Simulation summary

| Crystal | Symmetry | System | Functional | Remark | E_f [eV/atom] | experimental value |
|---|---|---|---|---|---|---|
| CsK3Au2Bi2 | Pm | - | DFT (PBEsol) | - | -0.39 | - |
| hexagonal LiO | P63/mmc | - | SevenNet-l3i5 (machine-learned potential) | - | -1.41 | formation enthalpy -634.3 kJ/mol for Li2O2 (298.15 K) |
| TiPtTe4 | P-3m1 | - | r2SCAN+rVV10 | - | -0.62 | - |
| orthorhombic InAl₃P₂SbAs | No. 38 | - | r2SCAN+SOC | - | -0.45 | - |
| tetragonal TiIrCo₂ | No. 123 | - | DFT (PBEsol) | - | -0.46 | - |
| cubic Sc₃GaN | No. 221 | - | DFT (LDA) | - | -1.37 | - |
| hexagonal Ti₃Ir₂Ga₃ | No. 189 | - | BEEF-vdW | - | -0.63 | - |
| rhombohedral TeSeO₆ | No. 148 | (1,1) superlattice | DFT (LDA) | doubtful: it includes the strain energy of another functional's geometry | -0.89 | - |